Computed values

Compound	Symmetry	Case	Method	Remark	Result
fluorite CaF2	-	complex of yttrium substituting for calcium and a vacancy on the calcium sublattice, in its lowest form at each charge	r²SCAN	not checked against measurements	(−/0) thermodynamic transition level above the valence band edge 0.52 eV; pressure dependence of the (0/-1) level above EV, d(ET − EV)/dP 32 meV/GPa; pressure dependence of the (0/-1) level depth below EC, d(EC − ET)/dP 35 meV/GPa
GaP	-	platinum substituting for gallium, net spin 2 μB at charge +1 and 3 μB at charge 0	r²SCAN	the spin is unsure; this method missed its lab check	(0/+) thermodynamic transition level above the valence band edge 0.20 eV; (0/+) thermodynamic transition level below the conduction band edge 1.65 eV
normal spinel MgAl2O4	-	vanadium substituting for magnesium	r²SCAN with HSE06 band edges	less sure for a partly filled d or f shell; a charge may not be stable; the host's gap may be too narrow; this method missed its lab check	(−/0) thermodynamic transition level above the valence band edge 7.17 eV; (−/0) thermodynamic transition level below the conduction band edge 0.01 eV
cubic Mg3CdTe4	#215	vanadium substituting for cadmium, an ordered alloy	DD-RSH-CAM	spin-orbit coupling matters here, and is left out; less sure for a partly filled d or f shell; this method missed its lab check	(0/+) thermodynamic transition level above the valence band edge 0.75 eV; (0/+) thermodynamic transition level below the conduction band edge 2.60 eV
ceria (CeO2)	-	carbon substituting for oxygen	r²SCAN with HSE06 band edges	a charge may not be stable; r2SCAN misplaces the host's 4f levels; the host's gap may be too narrow	(+/4+) thermodynamic transition level above the valence band edge 2.55 eV; (+/4+) thermodynamic transition level below the conduction band edge 1.08 eV
alpha-TeO2	P41212	Ba on Te's site	G₀W₀@r²SCAN + r²SCAN relaxation energies	the host's gap may be too narrow; the carriers probably lie mostly on the host's atoms; not converged with the cell's size; not checked against measurements	(2−/0) thermodynamic transition level above the valence band edge 1.50 eV
beta-Si3N4	#176	tantalum substituting for silicon	r²SCAN with HSE06 band edges	spin-orbit coupling matters here, and is left out; less sure for a partly filled d or f shell; a charge may not be stable; an unsure finite-size correction; the carriers may be the host's own; the host's gap may be too narrow; this method missed its lab check	(4−/3−) thermodynamic transition level above the valence band edge 5.73 eV; (4−/3−) thermodynamic transition level below the conduction band edge 0.04 eV
wurtzite CdS	P63mc	interstitial K	HSE06 + a hydrogenic model with r²SCAN's band mass	a lower state may be missing; this method missed its lab check	(0/+) thermodynamic transition level above the valence band edge 2.20 eV; (0/+) thermodynamic transition level below the conduction band edge 0.03 eV